Simulation summary

Calculations on a Zn–Ge defect pair (Zn_Ga–Ge_Ga) in β-Ga2O3 (0 charge state, on the gallium site with 4 oxygen neighbors between 1.84 and 1.87 Å) with r2SCAN (remark: such values missed their lab check, which had only other elements) yield an initial-state Ga 2p core-level binding energy shift relative to the pristine crystal for an atom 3.6 Å from the defect center of -0.08 eV, an initial-state Ga 2p core-level binding energy shift relative to the pristine crystal for an atom 4.2 Å from the defect center of -0.17 eV, an initial-state Ga 2p core-level binding energy shift relative to the pristine crystal for an atom 4.5 Å from the defect center of -0.26 eV and an initial-state Ga 2p core-level binding energy shift relative to the pristine crystal for an atom 4.6 Å from the defect center of 0.24 eV.